According to r2SCAN with a full core hole, a random O atom in amorphous mixed oxide of indium, gallium and zinc in the atomic proportions 3:1:1 (defect-free) (remark: such values missed their lab check; a learned potential made the glass) has a spectral centre of mass of the O K-edge absorption (528 to 548 eV, 1 eV smearing, calibrated using the measured peak of ZnO, minimum among 64 sites) of 537.89 eV, a centroid energy E_c of the O K-edge X-ray absorption spectrum (integration window 528–548 eV, 1 eV broadening, measured ZnO peak as energy calibrant, largest value for 64 sites) of 539.01 eV, an O K-edge NEXAFS centroid variability between sites (1 SD, n = 64) of 0.23 eV, a spectral centroid E_c of the O K-edge absorption over 528–548 eV at 1 eV broadening, calibrated using the measured ZnO peak and averaged over the 15 sites with 2 In + 1 Ga coordination of 538.39 eV, a centre of gravity of the oxygen K-edge absorption spectrum over 528–548 eV, with 1 eV broadening and calibration to the measured peak of ZnO, averaged across the 7 sites with 2 In, 1 Ga and 1 Zn as bonded neighbours of 538.57 eV and a spectral centroid E_c of the O K-edge absorption over 528–548 eV at 1 eV broadening, calibrated using the measured ZnO peak and averaged over the 5 sites with 2 In + 2 Zn coordination of 538.42 eV. According to r2SCAN with a full core hole, a random O atom in low-density amorphous InGaZnO4 (5.24 g/cm³) (defect-free) (remark: such values missed their lab check; a learned potential made the glass) has a spectral centroid E_c of the O K-edge absorption over 528–548 eV at 1 eV broadening, calibrated using the measured ZnO peak and averaged over the 4 sites with 1 Ga + 2 Zn coordination of 538.65 eV, a spectral centroid E_c of the O K-edge absorption over 528–548 eV at 1 eV broadening, calibrated using the measured ZnO peak and averaged over the 3 sites with 2 In + 1 Ga coordination of 538.47 eV, a spectral centroid E_c of the O K-edge absorption over 528–548 eV at 1 eV broadening, calibrated using the measured ZnO peak and averaged over the 7 sites with 2 In + 2 Zn coordination of 538.44 eV, a spectral centroid E_c of the O K-edge absorption over 528–548 eV at 1 eV broadening, calibrated using the measured ZnO peak and averaged over the 6 sites with 1 In + 2 Ga coordination of 538.53 eV, a centre of gravity of the oxygen K-edge absorption spectrum over 528–548 eV, with 1 eV broadening and calibration to the measured peak of ZnO, averaged across the 13 sites with 1 In, 1 Ga and 1 Zn as bonded neighbours of 538.48 eV and a centre of gravity of the oxygen K-edge absorption spectrum over 528–548 eV, with 1 eV broadening and calibration to the measured peak of ZnO, averaged across the 3 sites with 1 In, 1 Ga and 2 Zn as bonded neighbours of 538.57 eV. At the r2SCAN with a full core hole level, a hydroxyl's O at interstitial H (charge +1) in amorphous mixed oxide of indium, gallium and zinc in the atomic proportions 2:3:1 (remark: such values missed their lab check; a learned potential made the glass; some sites aren't minima in HSE06; some sites include a lasting rearrangement of the glass) shows a centroid energy E_c of the O K-edge X-ray absorption spectrum (integration window 528–548 eV, 1 eV broadening, measured ZnO peak as energy calibrant, largest value for 34 sites) of 540.13 eV, an O K-edge NEXAFS centroid variability between sites (1 SD, n = 34) of 0.35 eV, a center of gravity of the O K-edge absorption from 528 to 548 eV (mean of the 4 sites coordinated to 2 Ga, 1 eV broadening, energy scale calibrated to the measured ZnO peak) of 539.55 eV, a spectral centroid E_c of the O K-edge absorption over 528–548 eV at 1 eV broadening, calibrated using the measured ZnO peak and averaged over the 3 sites with 2 In + 1 Zn coordination of 539.54 eV, a center of gravity of the O K-edge absorption from 528 to 548 eV (mean of the 6 sites coordinated to 3 In, 1 eV broadening, energy scale calibrated to the measured ZnO peak) of 539.13 eV and a spectral centroid E_c of the O K-edge absorption over 528–548 eV at 1 eV broadening, calibrated using the measured ZnO peak and averaged over the 9 sites with 1 In + 1 Ga coordination of 539.48 eV. According to r2SCAN with half a core hole, the O atom (of those within 4 Å) whose 1s level changes most at an O vacancy (charge +2) in amorphous mixed oxide of indium, gallium and zinc in the atomic proportions 4:2:3 (remark: such values missed their lab check; a learned potential made the glass; some sites aren't minima in HSE06; some sites include a lasting rearrangement of the glass) has a center of gravity of the O K-edge absorption from 528 to 548 eV (mean of the 3 sites coordinated to 3 In, 1 eV broadening, energy scale calibrated to the measured ZnO peak) of 538.16 eV, a spectral centroid E_c of the O K-edge absorption over 528–548 eV at 1 eV broadening, calibrated using the measured ZnO peak and averaged over the 3 sites with 3 In + 1 Zn coordination of 538.18 eV, an O K-edge onset shift relative to the same atom without the defect, averaged over 24 sites of -0.06 eV, a minimum signed shift among 24 sites of the O K-edge NEXAFS onset from that of the same atom in the defect-free cell of -1.65 eV, a change in onset energy of an atom's O K-edge absorption on introducing the defect, highest of 24 sites of 0.92 eV and a standard deviation (1σ) of the O K-edge absorption onset shift over 24 sites of 0.61 eV. According to LAK with a full core hole on r2SCAN geometries, a random O atom in amorphous In-Ga-Zn oxide (In:Ga:Zn = 1:3:6) (defect-free) (remark: such values missed their lab check; a learned potential made the glass) has a spectral centroid E_c of the O K-edge absorption over 528–548 eV at 1 eV broadening, calibrated using the measured ZnO peak and averaged over the 8 sites with 2 Ga + 1 Zn coordination of 538.64 eV, a spectral centroid E_c of the O K-edge absorption over 528–548 eV at 1 eV broadening, calibrated using the measured ZnO peak and averaged over the 3 sites with 2 Ga + 2 Zn coordination of 538.49 eV, a spectral centroid E_c of the O K-edge absorption over 528–548 eV at 1 eV broadening, calibrated using the measured ZnO peak and averaged over the 9 sites with 1 Ga + 2 Zn coordination of 538.65 eV, a spectral centroid E_c of the O K-edge absorption over 528–548 eV at 1 eV broadening, calibrated using the measured ZnO peak and averaged over the 9 sites with 1 Ga + 3 Zn coordination of 538.64 eV, a spectral centroid E_c of the O K-edge absorption over 528–548 eV at 1 eV broadening, calibrated using the measured ZnO peak and averaged over the 3 sites with 1 In + 2 Ga coordination of 538.61 eV and a centre of gravity of the oxygen K-edge absorption spectrum over 528–548 eV, with 1 eV broadening and calibration to the measured peak of ZnO, averaged across the 6 sites with 1 In, 1 Ga and 1 Zn as bonded neighbours of 538.40 eV.